First-principles data

Formula & Case & Method & Remark & Result \\
\hline
p(2×2)-O/Ir(111) (0.25 ML, fcc hollow) & C atom (bonded to 3 H and C) of intact adsorbed BuSH, θ = 0.98 nm⁻² & r2SCAN ΔSCF on r2SCAN+rVV10 geometries & its lab check passed, but had no case like this & core-level C 1s binding energy (from the Fermi level, calibrated to one measured line) 284.10 eV \\
bare NiAl(110) & C atom (bonded to 2 H, and to 2 Ni and Al of the surface) of intact adsorbed CH2, coverage 1.08 per nm² & PBEsol ΔSCF on r2SCAN+rVV10 geometries & its lab check passed, but had no case like this & core-level C 1s binding energy (from the Fermi level, calibrated to one measured line) 283.25 eV \\
clean TiN(100) surface & C atom (bonded to 2 O and C, and to N of the surface) of intact adsorbed tBuCOOH, θ = 0.86 nm⁻² & PBEsol ΔSCF on r2SCAN+rVV10 geometries & its lab check passed, but had no case like this; at best metastable, as a reacted form is lower; the hole is probably overscreened in this small cell & core-level C 1s binding energy (from the Fermi level, calibrated to one measured line) 288.44 eV \\
(101)-oriented α-cristobalite SiO$_2$ with a single-silanol surface concentration of 4.9 × 10¹⁴ cm⁻² & C atom (in C2H2; bonded to H and C, and to Si of the surface) of reacted C2H2 (turned into C2H3O (with OH from the slab, on Si)), θ = 0.61 nm⁻² & r2SCAN ΔSCF on r2SCAN+rVV10 geometries & its lab check passed, but had no case like this; other products may be lower & core-level C 1s binding energy (from the vacuum level of the adsorbate-free surface, calibrated to one measured line) 289.55 eV \\
gaseous tris(acetylacetonato)cobalt (Co(acac)3) & C atom (bonded to 3 H and C; one of 6 alike), gas phase, single molecule & r2SCAN ΔSCF on r2SCAN+rVV10 geometries & - & core-level C 1s binding energy (from the vacuum level, calibrated to one measured line) 290.35 eV; core-level C 1s binding-energy shift (relative to C bonded to 4 H in gaseous CH4) -0.49 eV; initial-state part of the C 1s shift (relative to C bonded to 4 H in gaseous CH4) 0.46 eV; final-state (screening) part of the C 1s shift (relative to C bonded to 4 H in gaseous CH4) -0.95 eV \\
clean (0001) face of Al$_2$O$_3$ in the alpha phase & C atom (bonded to 2 H, O and C) of intact adsorbed EtOH, θ = 0.73 nm⁻² & PBEsol ΔSCF on r2SCAN+rVV10 geometries & - & core-level C 1s binding energy (from the vacuum level of the adsorbate-free surface, calibrated to one measured line) 292.51 eV \\
gaseous 1-isopropylcyclopentadiene (iPrCpH) & C atom (bonded to H and 2 C; C-C 1.35 to 1.50 Å), gas phase, single molecule & RPBE ΔSCF on r2SCAN+rVV10 geometries & - & core-level C 1s binding energy (from the vacuum level, calibrated to one measured line) 289.58 eV; core-level C 1s binding-energy shift (relative to C bonded to 4 H in gaseous CH4) -1.26 eV \\
clean Si(100)-p(2×2) surface with asymmetric dimers & C atom (bonded to H and 2 C, and to Si of the surface; one of 2 alike) of intact adsorbed pyrrole, θ = 0.85 nm⁻² & PBEsol ΔSCF on r2SCAN+rVV10 geometries & - & core-level C 1s binding energy (from the vacuum level of the adsorbate-free surface, calibrated to one measured line) 289.22 eV \\
OH-terminated amorphous HfO$_2$ (6.7 OH nm⁻²) & C atom (bonded to 3 H and S) of intact adsorbed MeSH, θ = 0.84 nm⁻² & HSE06 ΔSCF on r2SCAN+rVV10 geometries & its lab check passed, but had no case like this; one small patch, and a learned potential made the glass & core-level C 1s binding energy (from the vacuum level of the adsorbate-free surface, calibrated to one measured line) 290.44 eV \\
gaseous 1-dimethylamino-2-propanol (Hdmap) & C atom (bonded to 3 H and N; one of 2 alike), isolated molecule & r2SCAN ΔSCF on r2SCAN+rVV10 geometries & - & core-level C 1s binding energy (from the vacuum level, calibrated to one measured line) 291.44 eV; core-level C 1s binding-energy shift (relative to C bonded to 4 H in gaseous CH4) 0.60 eV; initial-state part of the C 1s shift (relative to C bonded to 4 H in gaseous CH4) 1.23 eV; final-state (screening) part of the C 1s shift (relative to C bonded to 4 H in gaseous CH4) -0.63 eV \\
gaseous tricarbonyl(1,3-cyclohexadiene)ruthenium (Ru(chd)(CO)3) & C atom (bonded to O and Ru; one of 3 alike), gas phase, single molecule & PBEsol ΔSCF on r2SCAN+rVV10 geometries & its lab check passed, but lacked some of these elements & core-level C 1s binding energy (from the vacuum level, calibrated to one measured line) 293.02 eV; core-level C 1s binding-energy shift (relative to C bonded to 4 H in gaseous CH4) 2.18 eV \\
bare Ru(0001) & C atom (in CH3; bonded to 3 H, and to 2 Ru of the surface) of the adsorbed product of the step AlMe3 → AlMe2* + Me*, coverage 0.99 per nm² & PBEsol ΔSCF on r2SCAN+rVV10 geometries & its lab check passed, but had no case like this; the product may have lower forms & core-level C 1s binding energy (from the Fermi level, calibrated to one measured line) 284.01 eV \\
bare Co(0001) & C atom (in CH3; bonded to 3 H, and to 3 Co of the surface) of reacted SiMe3Cl (split into C2H6Si (on Co), CH3 (on Co) and Cl (on Co)), coverage 1.19 per nm² & RPBE ΔSCF on r2SCAN+rVV10 geometries & its lab check passed, but had no case like this; other products may be lower & core-level C 1s binding energy (from the Fermi level, calibrated to one measured line) 283.94 eV \\
clean RuAl(110) surface & C atom (in C12H13Ru; bonded to H, 2 C and Ru; one of 5 alike) of reacted (benzene)(1,3-cyclohexadiene)ruthenium (split into C12H13Ru (on Al and Ru) and H (on Ru)), θ = 1.00 nm⁻² & RPBE ΔSCF on r2SCAN+rVV10 geometries & its lab check passed, but had no case like this; other products may be lower & core-level C 1s binding energy (from the Fermi level, calibrated to one measured line) 284.22 eV \\
gaseous aniline & C atom (bonded to N and 2 C), isolated molecule & HSE06 ΔSCF on r2SCAN+rVV10 geometries & - & core-level C 1s binding energy (from the vacuum level, calibrated to one measured line) 291.41 eV; core-level C 1s binding-energy shift (relative to C bonded to 4 H in gaseous CH4) 0.57 eV \\
pristine β-Si$_3$N$_4$(0001) & C atom (bonded to 3 H and Al, and to Si of the surface; one of 2 alike) of intact adsorbed AlMe3, θ = 0.67 nm⁻² & r2SCAN ΔSCF on r2SCAN+rVV10 geometries & its lab check passed, but had no case like this; the surface is metastable, as it has a lower form; at best metastable, as a reacted form is lower & core-level C 1s binding energy (from the vacuum level of the adsorbate-free surface, calibrated to one measured line) 290.30 eV \\
distorted, bare (100) slab of cubic TaN & C atom (in C3H10NSi; bonded to 3 H and Si, and to Ta of the surface) of reacted SiMe3(NHSiMe3) (split into C3H10NSi (on Ta) and C3H9Si (on Ta)), θ = 0.65 nm⁻² & PBEsol ΔSCF on r2SCAN+rVV10 geometries & its lab check passed, but had no case like this; the thin slab distorts; the surface is metastable, as it has a lower form; the slab is probably too thin, so it may be 0.4 eV off; other products may be lower & core-level C 1s binding energy (from the Fermi level, calibrated to one measured line) 284.77 eV \\
bare Mo(110) & C atom (bonded to H, N and C, and to Mo of the surface; one of 2 alike) of intact adsorbed 1,3-dimethylimidazol-2-ylidene, coverage 0.89 per nm² & RPBE ΔSCF on r2SCAN+rVV10 geometries & its lab check passed, but had no case like this & core-level C 1s binding energy (from the Fermi level, calibrated to one measured line) 285.16 eV \\
H-terminated Si$_{0.5}$Ge$_{0.5}$(100)-(2×1) (one H per dimer atom) & C atom (in C2H5Zn; bonded to 2 H, C and Zn) of reacted ZnEt2 (split into C2H5Zn (on Ge) and C2H5 (on Si)), θ = 0.82 nm⁻² & HSE06 ΔSCF on r2SCAN+rVV10 geometries & its lab check passed, but had no case like this; one random arrangement of the alloy; other products may be lower; a charge-transfer final state, so the main line may lie higher & core-level C 1s binding energy (from the vacuum level of the adsorbate-free surface, calibrated to one measured line) 288.59 eV \\
surface-hydroxylated anatase TiO$_2$(001) (4.7 OH_t/nm²) & C atom (in C2H6In; bonded to 3 H and In; one of 2 alike) of the adsorbed product of the step O-H* + InMe3 → O-InMe2* + CH4, θ = 0.78 nm⁻² & r2SCAN ΔSCF on r2SCAN+rVV10 geometries & its lab check passed, but had no case like this; the real surface's full reconstruction is left out; the product may have lower forms & core-level C 1s binding energy (from the vacuum level of the adsorbate-free surface, calibrated to one measured line) 288.84 eV \\
clean CoSi$_2$(111) surface with Si–Co–Si trilayer termination & C atom (in C4F5; bonded to 2 F and C, and to Si of the surface; one of 2 alike) of reacted hexafluorobutadiene (split into C4F5 (on Co and Si) and F (on Si)), θ = 0.91 nm⁻² & RPBE ΔSCF on r2SCAN+rVV10 geometries & its lab check passed, but had no case like this; other products may be lower & core-level C 1s binding energy (from the Fermi level, calibrated to one measured line) 287.24 eV \\
gaseous N,N'-dimethylacetamidine (HMe-amd) & C atom (bonded to 3 H and N; the higher in binding energy of 2 such), isolated molecule & r2SCAN ΔSCF on r2SCAN+rVV10 geometries & - & core-level C 1s binding energy (from the vacuum level, calibrated to one measured line) 291.43 eV; core-level C 1s binding-energy shift (relative to C bonded to 4 H in gaseous CH4) 0.59 eV; initial-state part of the C 1s shift (relative to C bonded to 4 H in gaseous CH4) 1.07 eV; final-state (screening) part of the C 1s shift (relative to C bonded to 4 H in gaseous CH4) -0.48 eV \\
gaseous hexafluoroacetylacetone (enol) (Hhfac) & C atom (bonded to O and 2 C; C-O 1.31 Å, C-C 1.36 to 1.52 Å), isolated molecule & r2SCAN ΔSCF on r2SCAN+rVV10 geometries & - & core-level C 1s binding energy (from the vacuum level, calibrated to one measured line) 294.33 eV; core-level C 1s binding-energy shift (relative to C bonded to 4 H in gaseous CH4) 3.49 eV; initial-state part of the C 1s shift (relative to C bonded to 4 H in gaseous CH4) 4.65 eV; final-state (screening) part of the C 1s shift (relative to C bonded to 4 H in gaseous CH4) -1.16 eV \\
clean GaAs(110) surface & C atom (bonded to 2 H, C and S) of intact adsorbed EtSH, θ = 0.74 nm⁻² & HSE06 ΔSCF on r2SCAN+rVV10 geometries & its lab check passed, but had no case like this; less sure, as electrons probably drifted into a level that the hole pulls down & core-level C 1s binding energy (from the vacuum level of the adsorbate-free surface, calibrated to one measured line) 290.82 eV \\
clean (111) surface of copper & C atom (in CH3Cl2Si; bonded to 3 H and Si) of reacted SiMeCl3 (split into CH3Cl2Si (on Cu) and Cl (on Cu)), θ = 1.14 nm⁻² & r2SCAN ΔSCF on r2SCAN+rVV10 geometries & its lab check passed, but had no case like this; other products may be lower & core-level C 1s binding energy (from the Fermi level, calibrated to one measured line) 283.84 eV \\
pristine wurtzite ZnO(10$\bar{1}$0) & C atom (in C2H6N; bonded to 3 H and N; C-N 1.45 Å) of the adsorbed product of the step Hf(NMe2)4 → Hf(NMe2)3* + NMe2*, θ = 0.75 nm⁻² & r2SCAN ΔSCF on r2SCAN+rVV10 geometries & its lab check passed, but had no case like this; the product may have lower forms & core-level C 1s binding energy (from the vacuum level of the adsorbate-free surface, calibrated to one measured line) 289.87 eV \\
clean C54-TiSi$_2$(001) & C atom (bonded to H and 2 C; one of 2 alike) of intact adsorbed MgCp2, θ = 0.64 nm⁻² & RPBE ΔSCF on r2SCAN+rVV10 geometries & its lab check passed, but had no case like this; the thin slab distorts; the surface is metastable, as it has a lower form; partly dissociated, with a bond stretched by over 18% & core-level C 1s binding energy (from the Fermi level, calibrated to one measured line) 284.23 eV \\
OH-terminated amorphous InGaZnO$_4$ (6.9 OH nm⁻²) & C atom (in C2H6GaO; bonded to 3 H and C) of the adsorbed product of the step O-GaEt2* + H2O → O-GaEt(OH)* + C2H6 (earlier: GaEt3 binds at O-H and loses Et as C2H6), θ = 0.86 nm⁻² & r2SCAN ΔSCF on r2SCAN+rVV10 geometries & its lab check passed, but had no case like this; one small patch, and a learned potential made the glass; the surface is metastable, as it has a lower form; the product may have lower forms & core-level C 1s binding energy (from the vacuum level of the adsorbate-free surface, calibrated to one measured line) 290.10 eV \\
gaseous tetrakis(tert-butoxo)tin (Sn(OtBu)4) & C atom (bonded to O and 3 C; one of 4 alike), gas phase, single molecule & r2SCAN ΔSCF on r2SCAN+rVV10 geometries & - & core-level C 1s binding energy (from the vacuum level, calibrated to one measured line) 291.73 eV; core-level C 1s binding-energy shift (relative to C bonded to 4 H in gaseous CH4) 0.89 eV; initial-state part of the C 1s shift (relative to C bonded to 4 H in gaseous CH4) 2.21 eV; final-state (screening) part of the C 1s shift (relative to C bonded to 4 H in gaseous CH4) -1.32 eV \\
gaseous tert-butylhydrazine (tBuNHNH2) & C atom (bonded to 3 H and C; one of 3 alike), isolated molecule & PBEsol ΔSCF on r2SCAN+rVV10 geometries & - & core-level C 1s binding energy (from the vacuum level, calibrated to one measured line) 290.25 eV; core-level C 1s binding-energy shift (relative to C bonded to 4 H in gaseous CH4) -0.59 eV \\
gaseous bis(cyclopentadienyl)osmium (OsCp2) & C atom (bonded to H, 2 C and Os; one of 10 alike), isolated molecule & r2SCAN ΔSCF on r2SCAN+rVV10 geometries & its lab check passed, but lacked some of these elements & core-level C 1s binding energy (from the vacuum level, calibrated to one measured line) 290.16 eV; core-level C 1s binding-energy shift (relative to C bonded to 4 H in gaseous CH4) -0.68 eV; initial-state part of the C 1s shift (relative to C bonded to 4 H in gaseous CH4) 0.95 eV; final-state (screening) part of the C 1s shift (relative to C bonded to 4 H in gaseous CH4) -1.63 eV \\
gaseous triethylantimony (SbEt3) & C atom (bonded to 2 H, C and Sb; one of 3 alike), gas phase, single molecule & RPBE ΔSCF on r2SCAN+rVV10 geometries & its lab check passed, but lacked some of these elements & core-level C 1s binding energy (from the vacuum level, calibrated to one measured line) 289.63 eV; core-level C 1s binding-energy shift (relative to C bonded to 4 H in gaseous CH4) -1.21 eV \\